DFT results

orthorhombic Zn3Pd8P2 (010) [Cmmm, No. 65], 12.7 Å thick film by GGA-PBEsol => electron work function 5.13 eV
CaAu2Si2 [I4/mmm], (100) surface, 10.8 Å film by TM => electron work function 4.27 eV
monoclinic AlCuTi2 (001) [P21/m, No. 11], 15.0 Å thick film by GGA-PBEsol => electron work function 4.28 eV
cubic V (10-10) [Im-3m, No. 229], 11.1 Å thick film by GGA-PBEsol => electron work function 3.99 eV; vs observed: V (Im-3m): work function 4.3 eV (bulk)